Computed values

Crystal  System  Method  Remark  Result
polar orthorhombic (Pca21) Hf0.5Zr0.5O2 with Ba on 3.12% of the cation sites and compensating vacancies on 1.56% of the O sites  (111) film at +2% biaxial strain, one quasi-random Zr16Hf15BaO63 cell, uniform polarization reversal with the polar and spacer layers swapping roles  r2SCAN+rVV10  not checked against measurements; another path to the same state is lower  switching barrier Eb 70.1 meV per formula unit
polar orthorhombic (Pca21) HfO2 with Y on 6.25% of the cation sites and Nb on 6.25% of the cation sites  0% biaxially strained (001) film, disorder represented by a single Hf28Y2Nb2O64 SQS, concerted polarization flip via Pbcm as the oxygens pass between cations from one side of their plane to the other  HSE06 on r2SCAN+rVV10 geometries  not checked against measurements  switching barrier Eb 187.7 meV per formula unit
polar orthorhombic (Pca21) HfO2 with La on 12.5% of the cation sites and compensating vacancies on 3.12% of the O sites, with the dopants filling adjacent cation planes in turn, normal to the polar phase's a axis  stress-free, Hf28La4O62 cell, uniform polarization reversal with the polar and spacer layers swapping roles  HSE06 on r2SCAN+rVV10 geometries  not checked against measurements  switching barrier Eb 69.6 meV per formula unit
Sc/Cl co-substituted polar orthorhombic Hf0.5Zr0.5O2, Sc at 6.25% of the cation sublattice and Cl at 3.12% of the anion sublattice  zero stress, single Hf15Zr15Sc2O62Cl2 SQS, homogeneous polarization switching via Pbcm, O ions crossing the cation planes  DFT-r2SCAN  not checked against measurements  switching barrier Eb 134.4 meV per formula unit; energy of the polarization-reversed state with respect to the starting state, for a fixed dopant arrangement 2.7 meV per formula unit; spontaneous polarisation along c, taken as half the switched charge 64.5 μC/cm2